When the band of the O-H stretch of hydrogen-bonded OH bonded to Hf and Si (one mode per cell) at the reacting site after the step O-H* + HfCl4 → O-HfCl3* + HCl on α-quartz SiO2(0001) with 9.7 geminal silanols per nm² (1.4 nm² cell) is calculated with r²SCAN+rVV10 (remark: not checked against measurements; the product may have lower forms), the absolute IR intensity A per cell (E-field perpendicular to the surface) is 18 km/mol.